Simulation summary

uncovered (110) surface of SnO<sub>2</sub> with the rutile structure, ordered monolayer of the carboxylic acid C3H6O2 (R-COOH → RCOO* + H*, R = ethyl, H* on a surface anion), 2.33 × 10¹⁴ molecules/cm², 1 per cell by optB88-vdW on rev-vdW-DF2 geometries (remark: this kind of calculation missed its lab check; sensitive to the slab's thickness; such changes were mostly too negative) -> WF shift vs. uncoated substrate (flat-band vacuum-level step) -2.16 eV
bare Ru(0001), ordered monolayer of the carboxylic acid C19H38O2 (R-COOH → RCOO* + ½ H2, R = octadecyl), 4.54 molecules per nm², 2 per cell by BEEF-vdW on rev-vdW-DF2 geometries (remark: this kind of calculation missed its lab check; such changes were mostly too negative) -> Φ<sub>coated</sub> − Φ<sub>uncoated</sub> -1.45 eV
bare Al(111), ordered monolayer of the alcohol C12H26O (R-OH → RO* + ½ H2, R = dodecyl), 4.84 molecules per nm², 1 per cell by BEEF-vdW on rev-vdW-DF2 geometries (remark: this kind of calculation missed its lab check; such changes were mostly too negative; a thicker slab binds a little more weakly) -> Φ<sub>coated</sub> − Φ<sub>uncoated</sub> -2.22 eV
bare monoclinic ZrO2(001), ordered monolayer of the amine C4H11N (R-NH2 → RNH2*, R = butyl), 3.73 molecules per nm², 1 per cell by optB88-vdW on rev-vdW-DF2 geometries (remark: this kind of calculation missed its lab check; such changes were mostly too negative; the surface may rebuild to a lower form) -> WF shift vs. uncoated substrate (flat-band vacuum-level step) -2.35 eV